WC gives the (001) face of Mo (No. 229) (d_slab = 6.3 Å) a work function φ of 3.92 eV. As measured, it has a work function of 4.5 eV (single crystal, (001) face, thermionic emission).
DFT-PBEsol gives the (100) surface of TaTe4 (P4/mcc) (13.0 Å film) a work function φ of 4.80 eV.
DFT-PBE predicts that the (001) surface of Co3Ni2Si10 (C2/m) (8.1 Å film) has a work function φ of 4.85 eV.
DFT-r2SCAN predicts that the (100) surface of IrCu5 (C2/m) (18.8 Å film) has a work function φ of 5.02 eV.
DFT-PBE predicts that the (010) surface of TiTaSiGe (Cm) (3.6 Å film) has a work function φ of 3.99 eV.
DFT (LDA) predicts that a 2D slab of IInPTa (No. 156) (layer count 1) (remark: doubtful) has a work function φ of 3.42 eV.
r2SCAN+rVV10 gives the (10-10) face of β-Pt2Si (d_slab = 11.2 Å) a work function φ of 5.23 eV. Experiment gives Pt2Si (I4/mmm) a work function of 5.6 eV.
SCAN predicts that the (101) face of ordered Sr0.5Ca0.5 (No. 123) (d_slab = 13.4 Å) has a work function φ of 2.86 eV.